Calculated properties

MoCr8 (I4/mmm) was studied in r2SCAN, where its product of resistivity and electron mean free path along the least favourable axis equals 37.7 ×10⁻¹⁶ Ω m².
Within r2SCAN+U, orthorhombic FeMnYO$_5$ (Pbam, #55) is found to have a rigidity modulus of 87.3 GPa, a Young's modulus E of 226 GPa, a ν of 0.29, a volumetric mass density of 5.25 g/cm^3, a K of 178 GPa and an elastic anisotropy (universal index) of 0.30.
Within r2SCAN, tetragonal ordered Ta$_{1.5}$Nb$_{0.5}$Fe (P4/mmm, #123) is found to have a Re ε$_r$ at 633 nm wavelength of -4.2 and an imaginary part of the relative permittivity at 633 nm of 22.
Ca2GaVO6 (P21/c) was studied in r2SCAN, where its B/G ratio equals 1.88, its longitudinal sound velocity v$_L$ equals 8.39 km/s, its speed of sound (transverse waves) equals 4.68 km/s, its Debye sound velocity v$_D$ equals 5.21 km/s, its Debye temperature θ$_D$ equals 705 K and its κ$_L$,min equals 2.0 W m-1 K-1.
trigonal MnCd$_2$I$_6$ (P$\bar{3}$1m, #162) was studied in r2SCAN+SOC, where its magnetocrystalline anisotropy energy per unit volume equals 0.023 MJ/m³ and its anisotropy energy E$_{ani}$ equals 0.046 meV per magnetic atom.
Ruddlesden–Popper Nb$_2$SrLi$_2$O$_7$ (I4/mmm, #139) was studied in r2SCAN, where its r2SCAN-calculated gap in the absence of spin-orbit effects equals 2.04 eV.
Within r2SCAN, tetragonal Pd$_3$IrLa$_2$As$_4$ (P$\bar{4}$m2, #115) is found to have a g(E$_F$) of 0.34 per eV per atom.
tetragonal CoCaB (P4/nmm, #129) was studied in r2SCAN+rVV10, where its Re ε$_r$ at 633 nm wavelength equals 0.40 and its imaginary part of the relative permittivity at 633 nm equals 9.6.